Formula, System, Theory, Internuclear distance of the chlorine-hafnium bond [angstrom], Height h above the top non-H atom of the adsorbate-free slab [angstrom]
clean GaAs(110), "Cl atom (bonded to Hf; one of 2 alike) of intact adsorbed HfCl4, coverage 0.74 per nm²", r2SCAN+rVV10, 2.31, 3.5